V4CrMo4 (space group C2/m) by r²SCAN → electronic DOS in a window of about ±0.4 eV centered on the Fermi energy 0.711 states/eV per atom, enthalpy of mixing ΔH_mix from the C2/m end members V4Mo5 and V4Cr5 23.06 meV/atom
B6 C3 La2 Pu1 (space group R-3m) by HSE (remark: not the ground state) → electronic DOS in a window of about ±0.4 eV centered on the Fermi energy 0.191 states/eV per atom, spin polarisation near the Fermi level -1.42 %, maximum local spin moment 4.663 μB
Ag5 Mg1 Sc4 (space group P4/mmm) by r2SCAN+D3(BJ) → electronic DOS in a window of about ±0.4 eV centered on the Fermi energy 0.747 states/eV per atom
CoIrSi4 (space group P4/mmm) by TPSS → electronic DOS in a window of about ±0.4 eV centered on the Fermi energy 0.314 states/eV per atom
As3 Sb2 Sc6 Te1 (space group C2/m), neutral antisite Sc on the Sb sublattice (Sc_Sb), supercell of 36 atoms by TM → electronic DOS in a window of about ±0.4 eV centered on the Fermi energy 0.464 states/eV per atom
In2 Pd1 Pt1 Ti2 (space group P-6m2), Pb-on-In substitution (Pb_In) (next to 3 Pd, 2 Pt and 6 Ti), substitution level 1/12 by N12 → electronic DOS in a window of about ±0.4 eV centered on the Fermi energy 0.846 states/eV per atom
cubic TiAl3, W-on-Ti substitution (W_Ti), x_W = 25% by rMS-RPBEl → electronic DOS in a window of about ±0.4 eV centered on the Fermi energy 0.609 states/eV per atom
Mo1 V1 (space group Fd-3m) by HSE → electronic DOS in a window of about ±0.4 eV centered on the Fermi energy 0.736 states/eV per atom